TiTaMoGa in P4mm, no. 99, (101)-oriented surface, outermost layer Ti, subsurface Ga and, on the other side, outermost layer Mo, subsurface Ta; r2SCAN meta-GGA; average surface energy: 2.53 J/m^2; average isotropic surface stress (positive = tensile): 2.9 N/m
Y6C2PSe3 in C2/m, (100) surface, ending in YCSe over Y and, on the other side, ending in Y over PSe; r2SCAN meta-GGA; average surface energy: 0.73 J/m^2; average isotropic surface stress (positive = tensile): 1.5 N/m
EuCuIn4 in Cmcm, no. 63, (010)-oriented surface, outermost layer In, subsurface Eu and, on the other side, outermost layer 2 In, subsurface In; r2SCAN meta-GGA; average surface energy: 0.74 J/m^2; average isotropic surface stress (positive = tensile): 0.9 N/m
ordered NiGe0.5Si0.5 in Pmc21, no. 26, (010)-oriented surface, outermost layer Si, subsurface Ni and, on the other side, outermost layer Ge, subsurface Ni; r2SCAN meta-GGA; average surface energy: 1.62 J/m^2; average isotropic surface stress (positive = tensile): 0.8 N/m
Fe5SiB2 in I4/mcm, no. 140, (101)-oriented surface, outermost layer Si, subsurface Fe and, on the other side, outermost layer Fe, subsurface B; r2SCAN meta-GGA; average surface energy: 2.66 J/m^2; average isotropic surface stress (positive = tensile): 2.3 N/m
La3Ag in P4/mmm, no. 123, (100)-oriented surface, outermost layer 2 La, subsurface LaAg and, on the other side, outermost layer LaAg, subsurface 2 La; r2SCAN meta-GGA; average surface energy: 0.85 J/m^2; average isotropic surface stress (positive = tensile): 0.7 N/m
SrCaSnN in Cmcm, no. 63, (010)-oriented surface, outermost layer Sn, subsurface Sn and, on the other side, outermost layer Sr, subsurface N; r2SCAN meta-GGA; average surface energy: 0.92 J/m^2; average isotropic surface stress (positive = tensile): 0.9 N/m
LaY3O6 in C2, no. 5, (001)-oriented surface, outermost layer YO3, subsurface 2 Y and, on the other side, outermost layer LaO2, subsurface YO; r2SCAN meta-GGA; average surface energy: 1.21 J/m^2; offset of occupied surface levels above the VB edge: 0.21 eV; unoccupied surface-state position below the conduction band edge: 0.45 eV; average isotropic surface stress (positive = tensile): 0.2 N/m
Hf3GeO8 in I-42m, no. 121, (101)-oriented surface, outermost layer O, subsurface Hf; r2SCAN meta-GGA; average surface energy: 1.73 J/m^2; offset of occupied surface levels above the VB edge: 0.13 eV; unoccupied surface-state position below the conduction band edge: 0.84 eV; average isotropic surface stress (positive = tensile): 1.9 N/m
Ti3WB4 in Pm, no. 6, (001)-oriented surface, outermost layer Ti, subsurface B, B, Ti and W and, on the other side, outermost layer Ti, subsurface B, B and W; r2SCAN meta-GGA; average surface energy: 3.96 J/m^2; average isotropic surface stress (positive = tensile): 1.3 N/m
Sr8Bi4OF2 in I4/mmm, no. 139, (103)-oriented surface, outermost layer SrO, subsurface Sr and, on the other side, outermost layer Sr, subsurface F; r2SCAN+rVV10; average surface energy: 0.79 J/m^2; offset of occupied surface levels above the VB edge: 0.23 eV; unoccupied surface-state position below the conduction band edge: 0.43 eV; average isotropic surface stress (positive = tensile): 0.1 N/m
Fe7Zn in I4/mmm, no. 139, (110)-oriented surface, outermost layer Fe3Zn, subsurface 4 Fe and, on the other side, outermost layer 4 Fe, subsurface Fe3Zn; r2SCAN meta-GGA; average surface energy: 2.22 J/m^2; average isotropic surface stress (positive = tensile): 2.3 N/m
La2MgNi2 in P4/mbm, no. 127, (110)-oriented surface, outermost layer 2 Mg, subsurface La and, on the other side, outermost layer La, subsurface Ni; r2SCAN meta-GGA; average surface energy: 1.02 J/m^2; average isotropic surface stress (positive = tensile): 0.5 N/m
Cu2Al3 in P-3m1, (10-10) surface, ending in Al over CuAl and, on the other side, ending in CuAl over CuAl; r2SCAN meta-GGA; average surface energy: 1.37 J/m^2; average isotropic surface stress (positive = tensile): 1.8 N/m
MnGaAl in P42/mmc, no. 131, (100)-oriented surface, outermost layer Mn2GaAl, subsurface GaAl and, on the other side, outermost layer GaAl, subsurface Mn2GaAl; r2SCAN meta-GGA; average surface energy: 1.43 J/m^2; average isotropic surface stress (positive = tensile): -0.3 N/m
MgRh6As4 in P-6m2, (10-11) surface, ending in Rh over Mg and, on the other side, ending in As over 2 Rh; r2SCAN meta-GGA; average surface energy: 1.23 J/m^2; average isotropic surface stress (positive = tensile): 1.1 N/m
Nb4CoP in P4/mcc, no. 124, (100)-oriented surface, outermost layer P, subsurface Nb and, on the other side, outermost layer Nb, subsurface Nb and Co; r2SCAN meta-GGA; average surface energy: 2.51 J/m^2; average isotropic surface stress (positive = tensile): 2.6 N/m
CoP3 skutterudite, (110)-oriented surface, outermost layer half a layer of P, subsurface 2 P; r2SCAN meta-GGA; average surface energy: 1.70 J/m^2; average isotropic surface stress (positive = tensile): 0.1 N/m
AgMo6Te6 in C2/m, no. 12, (001)-oriented surface, outermost layer Ag, subsurface Te and, on the other side, outermost layer Te, subsurface Te and Mo; r2SCAN+rVV10; average surface energy: 0.40 J/m^2; average isotropic surface stress (positive = tensile): 0.0 N/m
D022 NbAl3, (001)-oriented surface, outermost layer NbAl, subsurface 2 Al and, on the other side, outermost layer 2 Al, subsurface NbAl; r2SCAN meta-GGA; average surface energy: 2.26 J/m^2; average isotropic surface stress (positive = tensile): 1.7 N/m
SrCaPd2Zn in Imm2, no. 44, (101)-oriented surface, outermost layer half a layer of Zn, subsurface Ca and, on the other side, outermost layer half a layer of Zn, subsurface Sr; r2SCAN meta-GGA; average surface energy: 0.88 J/m^2; average isotropic surface stress (positive = tensile): 1.2 N/m
full-Heusler Co2VGa, (100)-oriented surface, outermost layer VGa, subsurface 2 Co and, on the other side, outermost layer 2 Co, subsurface VGa; r2SCAN meta-GGA; average surface energy: 2.82 J/m^2; average isotropic surface stress (positive = tensile): 3.0 N/m
RhBe in Pm-3m, (100) surface, ending in Be over Rh and, on the other side, ending in Rh over Be; r2SCAN meta-GGA; average surface energy: 2.43 J/m^2; average isotropic surface stress (positive = tensile): 0.3 N/m
D024 ZrPt3, (10-11)-oriented surface, outermost layer half a layer of Pt, subsurface ZrPt3 and, on the other side, outermost layer half a layer of Pt, subsurface ZrPt; r2SCAN meta-GGA; average surface energy: 2.24 J/m^2; average isotropic surface stress (positive = tensile): 2.7 N/m
SrAg5 in P6/mmm, (10-11) surface, ending in SrAg2 over Ag and, on the other side, ending in Ag over Ag and Ag; r2SCAN meta-GGA; average surface energy: 0.89 J/m^2; average isotropic surface stress (positive = tensile): 0.8 N/m
CoPd2Pt in P4mm, no. 99, (100)-oriented surface, outermost layer CoPd, subsurface PdPt and, on the other side, outermost layer PdPt, subsurface CoPd; r2SCAN meta-GGA; average surface energy: 1.91 J/m^2; average isotropic surface stress (positive = tensile): 1.0 N/m
TaMnP in Pnma, no. 62, (100)-oriented surface, outermost layer Ta, subsurface Ta and, on the other side, outermost layer Mn, subsurface P; r2SCAN meta-GGA; average surface energy: 2.32 J/m^2; average isotropic surface stress (positive = tensile): 1.4 N/m
BaSrLaBiO6 in P-1, (010) surface, ending in O over O and O and, on the other side, ending in O over O and Sr; r2SCAN meta-GGA; average surface energy: 0.98 J/m^2; offset of occupied surface levels above the VB edge: 0.50 eV; unoccupied surface-state position below the conduction band edge: 0.37 eV; average isotropic surface stress (positive = tensile): 0.4 N/m
Sr8Mn2FeN8 in C2/m, no. 12, (100)-oriented surface, outermost layer Sr, subsurface N and Sr and, on the other side, outermost layer SrN, subsurface Fe; r2SCAN meta-GGA; average surface energy: 0.96 J/m^2; average isotropic surface stress (positive = tensile): 0.6 N/m
Ca3Ir4Ge4 in I-43m, no. 217, (211)-oriented surface, outermost layer Ca (out of CaIrGe), subsurface Ge and, on the other side, outermost layer IrGe (out of CaIrGe), subsurface 2 Ir; r2SCAN meta-GGA; average surface energy: 1.36 J/m^2; average isotropic surface stress (positive = tensile): 1.1 N/m
CdS in P63mc, (10-11) surface, ending in S over Cd and Cd and, on the other side, ending in Cd over S and S; r2SCAN+rVV10; average surface energy: 0.80 J/m^2; average isotropic surface stress (positive = tensile): 0.1 N/m
LaAg3Al2 in P6/mmm, no. 191, (11-21)-oriented surface, outermost layer Ag, subsurface LaAg2Al2 and, on the other side, outermost layer LaAg2Al2, subsurface Ag; r2SCAN meta-GGA; average surface energy: 1.05 J/m^2; average isotropic surface stress (positive = tensile): 1.3 N/m